Computed values

Compound	System	Functional	Remark	Result
Y-doped wurtzite Al0.67Sc0.33N with Y on 8.33% of cation sites	(0001) film, +1% biaxial strain, one Al28Sc16Y4N48 SQS	r2SCAN+rVV10	the same calculation in HSE06 missed its lab check	calculated bandgap (counting any defect levels) 3.38 eV
wz-GaN with Sc on 41.7% of all cation sites, ordered into alternate cation layers along c	stress-free conditions, Ga28Sc20N48 computational cell, 48 formula units reversing polarization by the lowest-barrier unconstrained path located	HSE06 on r2SCAN+rVV10 geometries	-	calculated bandgap (at the transition state) 3.15 eV
tetragonal (P42/nmc) Hf0.5Zr0.5O2 with Al on 6.25% of the cation sites and compensating vacancies on 1.56% of the O sites	clamped to the polar phase's (111) plane at -3% biaxial strain, in its own lowest orientation, one quasi-random Hf15Zr15Al2O63 cell	DFT (LDA)	not checked against measurements; the tetragonal cell is distorted, and is tetragonal only on average	calculated bandgap (counting any defect levels) 4.05 eV
rutile cell of 8 TiO2 formula units with 1 Ti replaced with Zn and 2 H inserted interstitially	most stable configuration found, cell and ions fully relaxed, Cm symmetry	HSE06 on r2SCAN+rVV10 geometries	not checked against measurements	calculated bandgap 4.00 eV
polar orthorhombic (Pca21) ZrO2 with C on 6.25% of the cation sites	stress-free, one quasi-random Zr30C2O64 cell	DFT-PBEsol	not checked against measurements	calculated bandgap (counting any defect levels) 3.61 eV
Sc-doped layered hexagonal AlN (33.3% of cation sites, layers held flat)	lattice-matched in plane to wurtzite (0001), biaxially strained by +2%, one SQS supercell (Al32Sc16N48)	HSE06 on r2SCAN+rVV10 geometries	this method missed its lab check	calculated bandgap (counting any defect levels) 2.54 eV
layered hexagonal phase of Al0.75Sc0.25N with zirconium on 6.25% of the cation sites and a compensating cation-vacancy concentration of 2.08% of those sites, constrained to stay flat	0 GPa, Al32Sc12Zr3N48 quasirandom supercell, single configuration	DFT (LDA)	the same calculation in HSE06 missed its lab check	calculated bandgap (counting any defect levels) 1.60 eV
polar orthorhombic (Pca21) HfO2 with Bi on 6.25% of the cation sites and compensating vacancies on 1.56% of the O sites	stress-free, one quasi-random Hf30Bi2O63 cell, uniform polarization reversal with oxygen crossing the cation planes, through Pbcm	HSE06 on r2SCAN+rVV10 geometries	-	calculated bandgap (at the transition state) 3.87 eV